PBEsol (partly with r2SCAN force constants) + T-matrix and Boltzmann transport run on zinc-blende Ge0.5Si0.5, Se_{Ge} defect, ordered host, 1×10²⁰ defects per cm³ in charge state +2, excluding free-carrier scattering (remark: the same calculation in r2SCAN missed its lab check on dopants that give free carriers; from a small supercell, whose images affect the defect strongly; the real, disordered material conducts heat much less well) finished: mean phonon-defect scattering rate at 0.5 THz (force-constant perturbation only) = 0.0051 ns⁻¹, mean phonon-defect scattering rate at 1 THz (force-constant perturbation only) = 0.084 ns⁻¹, mean phonon-defect scattering rate at 1.5 THz (force-constant perturbation only) = 0.45 ns⁻¹, mean phonon-defect scattering rate at 2 THz (force-constant perturbation only) = 2.0 ns⁻¹, mean phonon-defect scattering rate at 3 THz (force-constant perturbation only) = 28 ns⁻¹, mean phonon-defect scattering rate at 4 THz (force-constant perturbation only) = 10 ns⁻¹
PBEsol (partly with r2SCAN force constants) + T-matrix and Boltzmann transport run on α-alumina, Ge_{Al} defect, 1E20 defects/cm3 of charge -3, Ge relaxes away from the ideal site, phonon scattering by carriers not included (remark: the same calculation in r2SCAN missed its lab check on dopants that give free carriers; the defect's scattering is probably a little low) finished: mean phonon-defect scattering rate at 2 THz (force-constant perturbation only) = 5.9 ns⁻¹, mean phonon-defect scattering rate at 3 THz (force-constant perturbation only) = 140 ns⁻¹, mean phonon-defect scattering rate at 4 THz (force-constant perturbation only) = 170 ns⁻¹, mean phonon-defect scattering rate at 6 THz (force-constant perturbation only) = 330 ns⁻¹, mean phonon-defect scattering rate at 8 THz (force-constant perturbation only) = 260 ns⁻¹, mean phonon-defect scattering rate at 12 THz (force-constant perturbation only) = 300 ns⁻¹
HSE06 (partly with r2SCAN force constants) + T-matrix and Boltzmann transport run on beta-Ga2O3 (C2/m), Ni on Ga's site, octahedral Ga site, charge -1, 2 unpaired electrons, no free-carrier scattering, 1e20 defects/cm³ (remark: the same calculation in r2SCAN missed its lab check on dopants that give free carriers; the defect's scattering is probably a little low; leaves out scattering by the defect's spin or reorientation) finished: mean phonon-defect scattering rate at 1.5 THz (force-constant perturbation only) = 0.19 ns⁻¹, mean phonon-defect scattering rate at 2 THz (force-constant perturbation only) = 0.77 ns⁻¹, mean phonon-defect scattering rate at 3 THz (force-constant perturbation only) = 3.4 ns⁻¹, mean phonon-defect scattering rate at 4 THz (force-constant perturbation only) = 15 ns⁻¹, mean phonon-defect scattering rate at 6 THz (force-constant perturbation only) = 20 ns⁻¹
HSE06 (partly with r2SCAN force constants) + T-matrix and Boltzmann transport run on ZB indium phosphide, Na_{In} defect, charge state -2, free-carrier scattering neglected, defect concentration 1 × 10²⁰ cm⁻³ (remark: the same calculation in r2SCAN missed its lab check on dopants that give free carriers; the defect's scattering is probably a little low) finished: mean phonon-defect scattering rate at 0.5 THz (force-constant perturbation only) = 0.15 ns⁻¹, mean phonon-defect scattering rate at 1 THz (force-constant perturbation only) = 5.9 ns⁻¹, mean phonon-defect scattering rate at 1.5 THz (force-constant perturbation only) = 120 ns⁻¹, mean phonon-defect scattering rate at 2 THz (force-constant perturbation only) = 69 ns⁻¹, mean phonon-defect scattering rate at 3 THz (force-constant perturbation only) = 50 ns⁻¹
r2SCAN + T-matrix and Boltzmann transport run on germanium-I, Y_{Ge} defect, 1E20 defects/cm3 of charge +1, Y relaxes away from the ideal site, phonon scattering by carriers not included (remark: this method missed its lab check on dopants that give free carriers; rough, as an atom is too loosely held to be harmonic; sensitive to a small gap between the defect's levels) finished: mean phonon-defect scattering rate at 0.5 THz (force-constant perturbation only) = 0.40 ns⁻¹, mean phonon-defect scattering rate at 1 THz (force-constant perturbation only) = 170 ns⁻¹, mean phonon-defect scattering rate at 1.5 THz (force-constant perturbation only) = 52 ns⁻¹, mean phonon-defect scattering rate at 2 THz (force-constant perturbation only) = 130 ns⁻¹, mean phonon-defect scattering rate at 3 THz (force-constant perturbation only) = 97 ns⁻¹, mean phonon-defect scattering rate at 4 THz (force-constant perturbation only) = 31 ns⁻¹
r2SCAN + T-matrix and Boltzmann transport run on zincite (zinc oxide), F_{O} defect, charge state +1, free-carrier scattering neglected, defect concentration 1 × 10²⁰ cm⁻³ (remark: this method missed its lab check on dopants that give free carriers; the defect's scattering is probably a little low; the longest shear waves are probably too slow) finished: mean phonon-defect scattering rate at 0.5 THz (force-constant perturbation only) = 0.0070 ns⁻¹, mean phonon-defect scattering rate at 1 THz (force-constant perturbation only) = 0.11 ns⁻¹
PBEsol (partly with r2SCAN force constants) + T-matrix and Boltzmann transport run on cubic indium oxide, N_{O} defect, charge state +3, 2 unpaired electrons, off-center N, free-carrier scattering neglected, defect concentration 1 × 10²⁰ cm⁻³ (remark: the same calculation in r2SCAN missed its lab check on dopants that give free carriers; the defect's scattering is probably a little low; leaves out scattering by the defect's spin or reorientation; rough, as an atom is too loosely held to be harmonic) finished: mean phonon-defect scattering rate at 0.5 THz (force-constant perturbation only) = 1.4 ns⁻¹, mean phonon-defect scattering rate at 1 THz (force-constant perturbation only) = 69 ns⁻¹, mean phonon-defect scattering rate at 1.5 THz (force-constant perturbation only) = 130 ns⁻¹, mean phonon-defect scattering rate at 2 THz (force-constant perturbation only) = 54 ns⁻¹, mean phonon-defect scattering rate at 3 THz (force-constant perturbation only) = 110 ns⁻¹, mean phonon-defect scattering rate at 4 THz (force-constant perturbation only) = 100 ns⁻¹
HSE06 (partly with r2SCAN force constants) + T-matrix and Boltzmann transport run on zinc-blende gallium phosphide, W_{Ga} defect, charge state -1, free-carrier scattering neglected, defect concentration 1 × 10²⁰ cm⁻³ (remark: the same calculation in r2SCAN missed its lab check on dopants that give free carriers; the defect's scattering is probably a little low; from a small supercell, whose images affect the defect strongly) finished: mean phonon-defect scattering rate at 0.5 THz (force-constant perturbation only) = 0.0023 ns⁻¹, mean phonon-defect scattering rate at 1 THz (force-constant perturbation only) = 0.035 ns⁻¹, mean phonon-defect scattering rate at 1.5 THz (force-constant perturbation only) = 0.20 ns⁻¹, mean phonon-defect scattering rate at 2 THz (force-constant perturbation only) = 1.3 ns⁻¹, mean phonon-defect scattering rate at 3 THz (force-constant perturbation only) = 25 ns⁻¹